First-principles data

otherwise H-covered Si(001)-2×1, gain peak (mostly the Sb-H stretch of SbH2 bonded to Ge) in the infrared difference spectrum (after less before, reacting groups only, field normal to the surface, 20 cm-1 line width) of the step SbH3(g) → SbH2* + H* (at the two atoms of one dimer (bare Ge and bare Ge)), 2.4 nm² cell by r2SCAN+rVV10 (remark: not checked against measurements; this method's intensities are noisy on Si and Ge, and weak ones by twofold or more; the product may have lower forms) → ΔIIR gained per cell (equal-height single line) 11 km/mol